[r2SCAN] GaN (P6₃mc), Ca substituting for Ga at the I2 intrinsic stacking fault on (0001), in the q = -1 charge state: calcium Bader net charge at the nearest site to the fault plane = 1.43 e, shortest interatomic distance from Ca at the site adjacent to the fault plane (closest site) = 2.211 Å, Bader charge on Ca in the bulk-like region far from the fault = 1.44 e, d_NN(Ca) far from the fault = 2.215 Å
[r²SCAN+rVV10] one Ca atom on free-standing monolayer h-BN with a single N vacancy, where it lands from above: Ca Bader charge = 0.87 e, Hirshfeld spin moment of Ca = 0.78 μB, M_tot = 1 μB, shortest calcium–boron distance = 2.57 Å, shortest calcium–nitrogen distance = 2.62 Å
[r2SCAN] CaF₂ (Fm-3m), F vacancy complexed with a H interstitial defect (V_F–Hᵢ), charge 0, atom: Ca with 1 H at 2.35 Å and 7 F at 2.35 to 2.36 Å, 2.4 Å from the defect (remark: the H fills the vacancy): net Bader charge on Ca in the ground state = 1.67 e, change in Ca Bader charge relative to the perfect crystal = -0.02 e
[r²SCAN+rVV10] Ca adatom on a free-standing 1H-MoS₂ monolayer with a V_S2 column vacancy (top and bottom S of the same column missing), as adsorbed: Ca Bader charge = 1.49 e, Hirshfeld spin moment of Ca = 0.00 μB, M_tot = 0 μB, shortest calcium–sulfur distance = 2.96 Å, shortest calcium–molybdenum distance = 3.04 Å
[r²SCAN+rVV10] individual Ca atom on substrate-free graphene with an isolated C monovacancy, as adsorbed: Ca Bader charge = 1.44 e, Hirshfeld spin moment of Ca = 0.00 μB, M_tot = 0 μB, shortest calcium–carbon distance = 2.27 Å